We ran LAK on r²SCAN geometries on a Zn atom (bonded to 4 O at 1.97 to 2.02 Å) in amorphous InGaZnO4 of low density (5.53 g/cm³) (defect-free, quenched sample 7) (remark: such values missed their lab check; a learned potential made the glass) and found that its nuclear quadrupole coupling constant C_Q of ⁶⁷Zn is 9.8 MHz.